- Ta2VPd9 (P4/mmm): MVS electronic density of states near the Fermi level (within about 0.4 eV) 0.824 states/eV per atom, spin polarization P close to the Fermi level 56.14 %, largest single-site spin moment (m_max) 2.408 μB
- Cd4La3YPd8 (R-3m): MS-B86bl electronic density of states near the Fermi level (within about 0.4 eV) 0.470 states/eV per atom
- Mo2Pt2Se5Te3 (Pm): optB88-vdW electronic density of states near the Fermi level (within about 0.4 eV) 0.622 states/eV per atom
- Al3Sb2As (Cmcm), +2.4% uniaxial strain along [001], other dimensions held: HSE06 electronic density of states near the Fermi level (within about 0.4 eV) 0.278 states/eV per atom
- Ag2CuInS4 (Fmm2): HSE06 electronic density of states near the Fermi level (within about 0.4 eV) 0.498 states/eV per atom
- Sr8Ir4CoPd3 (R3m): HSE06 electronic density of states near the Fermi level (within about 0.4 eV) 0.424 states/eV per atom, spin polarization P close to the Fermi level -6.92 %, largest single-site spin moment (m_max) 2.116 μB
- ordered In0.625Ga0.375Bi (C2/m): r2SCAN (remark: doubtful) electronic density of states near the Fermi level (within about 0.4 eV) 0.578 states/eV per atom
- Fe2Ir3 (C2/m), spins parallel: HSEsol electronic density of states near the Fermi level (within about 0.4 eV) 0.639 states/eV per atom, spin polarization P close to the Fermi level -16.28 %, largest single-site spin moment (m_max) 3.370 μB
- Pd4AgAu2 (C2/m): LDA electronic density of states near the Fermi level (within about 0.4 eV) 1.101 states/eV per atom
- ZrTaCSn (P-3m1): vdW-DF3-opt1 electronic density of states near the Fermi level (within about 0.4 eV) 0.403 states/eV per atom
- Hf6MoCo5 (Immm), constrained to the Ti6MoCo5 lattice: r2SCAN (remark: doubtful: a missing or small moment may come from starting with too little spin, or none) electronic density of states near the Fermi level (within about 0.4 eV) 0.707 states/eV per atom
- Ta8N (P4_2/mnm): optB88-vdW electronic density of states near the Fermi level (within about 0.4 eV) 0.805 states/eV per atom
- MnCu2NiTe4 (P-42m): BEEF-vdW electronic density of states near the Fermi level (within about 0.4 eV) 0.676 states/eV per atom, largest single-site spin moment (m_max) 3.325 μB
- Au2SnSb (Pmc2_1): r2SCAN electronic density of states near the Fermi level (within about 0.4 eV) 0.405 states/eV per atom
- AgC2Se2O6F6 (P-1): r2SCAN+D3(BJ) electronic density of states near the Fermi level (within about 0.4 eV) 0.156 states/eV per atom
- Sn3Si3P8 (Pm): PBEsol electronic density of states near the Fermi level (within about 0.4 eV) 0.197 states/eV per atom